## orthorhombic CuPtSbS$_{3}$ [P2$_{1}$2$_{1}$2$_{1}$]
at 0 K, r²SCAN+rVV10 results
largest component of the clamped Pockels tensor: 5.00 pm/V
maximum n³r (clamped): 359.4 pm/V
clamped n³r/ε in the optimal direction (ε parallel to the applied field): 10.02 pm/V

## chalcopyrite BeSnAs2 [I-42d]
at 0 K, r²SCAN results
largest component of the clamped Pockels tensor: 1.38 pm/V
clamped n³r/ε in the optimal direction (ε parallel to the applied field): 4.19 pm/V
maximum n³r (clamped): 55.3 pm/V

## tetragonal Li$_{2}$BeSiS$_{4}$ [I$\bar{4}$]
at 0 K, r²SCAN results
largest component of the clamped Pockels tensor: 0.95 pm/V
maximum clamped EO figure of merit n³r/ε$_{r}$ (ε$_{r}$ in the field direction): 1.26 pm/V
n³r^S in the optimum orientation: 8.6 pm/V

## chalcopyrite CuGaTe$_{2}$
at 0 K, r²SCAN+rVV10 results
largest component of the clamped Pockels tensor: 7.26 pm/V
maximum n³r (clamped): 282.8 pm/V
clamped n³r/ε in the optimal direction (ε parallel to the applied field): 21.36 pm/V

## K2NiF4-type CaNdAlO$_{4}$ [I4mm]
at 0 K, r²SCAN results
largest component of the clamped Pockels tensor: 3.06 pm/V
maximum clamped EO figure of merit n³r/ε$_{r}$ (ε$_{r}$ in the field direction): 1.52 pm/V
n³r^S in the optimum orientation: 24.4 pm/V

## tetragonal AgBS$_{2}$ [I$\bar{4}$2d]
at 0 K, r²SCAN results
largest component of the clamped Pockels tensor: 2.36 pm/V
maximum clamped EO figure of merit n³r/ε$_{r}$ (ε$_{r}$ in the field direction): 4.58 pm/V
n³r^S in the optimum orientation: 43.4 pm/V

## tetragonal LiAlGeTe$_{4}$ [I$\bar{4}$]
at 0 K, r²SCAN+rVV10 results
largest component of the clamped Pockels tensor: 11.57 pm/V
maximum n³r (clamped): 266.9 pm/V
clamped n³r/ε in the optimal direction (ε parallel to the applied field): 26.10 pm/V

## triclinic Ca$_{2}$Bi$_{10}$O$_{17}$ [P1]
at 0 K, r²SCAN+rVV10 results
largest component of the clamped Pockels tensor: 3.19 pm/V
maximum n³r (clamped): 40.7 pm/V
clamped n³r/ε in the optimal direction (ε parallel to the applied field): 1.27 pm/V

## Li2BaPbO4 [I-42m]
at 0 K, r²SCAN results
largest component of the clamped Pockels tensor: 2.83 pm/V
maximum clamped EO figure of merit n³r/ε$_{r}$ (ε$_{r}$ in the field direction): 1.93 pm/V
n³r^S in the optimum orientation: 22.9 pm/V

## Rb2NdP5O15 [Cc]
at 0 K, r²SCAN results
largest component of the clamped Pockels tensor: 0.81 pm/V
maximum clamped EO figure of merit n³r/ε$_{r}$ (ε$_{r}$ in the field direction): 0.49 pm/V
n³r^S in the optimum orientation: 3.3 pm/V

## CuAu-I GaAlAs$_{2}$
at 0 K, r²SCAN results
largest component of the clamped Pockels tensor: 1.91 pm/V
n³r^S in the optimum orientation: 58.0 pm/V
maximum clamped EO figure of merit n³r/ε$_{r}$ (ε$_{r}$ in the field direction): 4.94 pm/V

## MgBeTe2 [Pna21]
at 0 K, r²SCAN results
largest component of the clamped Pockels tensor: 0.36 pm/V
maximum clamped EO figure of merit n³r/ε$_{r}$ (ε$_{r}$ in the field direction): 0.61 pm/V
n³r^S in the optimum orientation: 5.09 pm/V

## AgZn2InSe4 [Pmn21]
at 0 K, r²SCAN+rVV10 results
largest component of the clamped Pockels tensor: 3.89 pm/V
maximum n³r (clamped): 74.1 pm/V
clamped n³r/ε in the optimal direction (ε parallel to the applied field): 7.31 pm/V

## zinc-blende GaP [F$\bar{4}$3m]
at 0 K, r²SCAN+rVV10 results
largest component of the clamped Pockels tensor: 1.54 pm/V
maximum n³r (clamped): 44.0 pm/V
clamped n³r/ε in the optimal direction (ε parallel to the applied field): 3.90 pm/V

## orthorhombic KAsO$_{3}$ [P2$_{1}$2$_{1}$2$_{1}$]
at 0 K, r²SCAN results
largest component of the clamped Pockels tensor: 0.71 pm/V
maximum clamped EO figure of merit n³r/ε$_{r}$ (ε$_{r}$ in the field direction): 0.35 pm/V
n³r^S in the optimum orientation: 2.7 pm/V

## orthorhombic As$_{2}$SO$_{6}$ [P2$_{1}$2$_{1}$2]
at 0 K, r²SCAN+rVV10 results
largest component of the clamped Pockels tensor: 4.03 pm/V
maximum n³r (clamped): 23.5 pm/V
clamped n³r/ε in the optimal direction (ε parallel to the applied field): 2.89 pm/V

## hexagonal Cs$_{6}$PbSe$_{4}$ [P6$_{3}$mc]
at 0 K, r²SCAN+rVV10 results
largest component of the clamped Pockels tensor: 3.44 pm/V
n³r^S in the optimum orientation: 28.6 pm/V
maximum clamped EO figure of merit n³r/ε$_{r}$ (ε$_{r}$ in the field direction): 3.21 pm/V

## monoclinic AgCdAlTe$_{3}$ [Cm]
at 0 K, r²SCAN results
largest component of the clamped Pockels tensor: 7.81 pm/V
maximum clamped EO figure of merit n³r/ε$_{r}$ (ε$_{r}$ in the field direction): 16.40 pm/V
n³r^S in the optimum orientation: 168.05 pm/V